Task: estimate the r2SCAN meta-GGA result for CuMg3Zn2 (Cmmm, no. 65).
Answer: per-atom electron population of the occupied Cu(3d) states 9.9, band center ε_3d − EF of occupied Cu states -3.24 eV, per-atom electron population of the occupied Zn(3d) states 10 and band center ε_3d − EF of occupied Zn states -7.76 eV

Task: estimate the r2SCAN+rVV10 result for CsRbCu2ZrSe4 (P2).
Answer: hole effective mass perpendicular to the ab plane 1.1 m0, mh* (∥ a) 4.1 m0 and mh* along b 11 m0

Q: What does r2SCAN+rVV10 shifted to the HSE06 gap give for As3Cd2CsZn2 (P4mm, no. 99)?
A: The calculated absorption edge offset above Eg is 0.85 eV, the photon energy at which the direct absorption coefficient reaches 10 μm⁻¹ is 2.17 eV, the direct contribution to the absorption coefficient at 589 nm is 9.5 per μm and the theoretical maximum power conversion efficiency of a 0.5 μm thick solar cell from direct absorption is 10.5 %.

Task: estimate the r2SCAN meta-GGA result for GeSi7 (P-43m, no. 215).
Answer: shear elastic modulus 67.3 GPa, modulus of elasticity 163 GPa, transverse contraction ratio 0.21, density 2.73 g cm⁻³, bulk modulus B 93.9 GPa and AU 0.24

Task: estimate the r2SCAN shifted to the HSE06 gap result for AuLa4LiO8 (Cmmm, no. 65).
Answer: photon energy at which the direct absorption coefficient reaches 1 μm⁻¹ 4.07 eV, calculated absorption edge offset above Eg 0.70 eV, photon energy at which the direct absorption coefficient reaches 10 μm⁻¹ 5.09 eV, direct contribution to the absorption coefficient at 589 nm 0.00 per μm and theoretical maximum power conversion efficiency of a 0.5 μm thick solar cell from direct absorption 0.4 %

Q: What does r2SCAN+rVV10 give for Rb2Mg3Cl8 (C2/m)?
A: The ΔE(VB1–VB2) is 0.01 eV.

Task: estimate the r2SCAN meta-GGA result for AgAlCaF6 (P-31c, no. 163).
Answer: enthalpy of formation -3.3 eV atom⁻¹

Task: estimate the r2SCAN+rVV10 result for RbCuPuS3 (Cmcm).
Answer: per-atom electron population of the occupied Rb(4p) states 6.0, occupied Rb 4p band center relative to the valence band maximum -10.79 eV, per-atom electron population of the occupied Cu(3d) states 9.6, occupied Cu 3d band center relative to the valence band maximum -2.21 eV, per-atom electron population of the occupied Pu(6d) states 2.5 and per-atom electron population of the occupied Pu(5f) states 5.1